First-principles data

Formula	Space group	System	Theory	BEEF-vdW ensemble spread in ΔE_ads(H2O) [eV]	BEEF-vdW ensemble spread in ΔE_ads(NH3) [eV]	Spread of the binding energy difference between adsorbed H2O and NH3 across the BEEF-vdW ensemble [eV]
Sr4IrZn3	Pm	(101) surface, slab: large	the study of adsorption in BEEF-vdW (on RPBE's structures)	0.21	0.16	0.06
W7Mo	R-3m, rhombohedral	(01-12) facet, slab: large	the study of adsorption in BEEF-vdW (on RPBE's structures)	0.17	0.17	0.04